Sn2Ge2Si3 (R3m) (-0.8% biaxial strain in the (0001) plane) was studied in DFT (r2SCAN), where its unit cell dimension a equals 4.090 Å, its c-axis lattice parameter equals 71.02 Å, its ρ<sub>calc</sub> equals 4.522 g/cm^3, its mean NN distance equals 2.453 Å, its shortest Ge nearest-neighbour distance equals 2.380 Å and its maximum distance from Ge to its first-shell neighbors equals 2.630 Å.

BAl<sub>4</sub>P<sub>4</sub>As (R3m) was studied in PET-OMat-S (machine-learned potential), where its cell volume per atom equals 19.6 Å3/atom.

alpha-V<sub>2</sub>O<sub>5</sub> (Pmmn) was studied in HSE06+D3, where its theoretical VBM–CBM gap equals 3.57 eV. Experimentally, V2O5 (Pmmn) has an optical gap of 2.2 eV (orthorhombic, single crystal, optical absorption edge).

Within DFT (r2SCAN), MoV<sub>3</sub>Nb<sub>2</sub> (R-3m) ((0001) in-plane biaxial strain of -3%) is found to have a unit cell dimension a of 4.970 Å, a c-axis lattice parameter of 12.75 Å, a ρ<sub>calc</sub> of 7.937 g/cm^3, a mean NN distance of 2.643 Å, a shortest Nb nearest-neighbour distance of 2.919 Å and a maximum distance from Nb to its first-shell neighbors of 3.181 Å.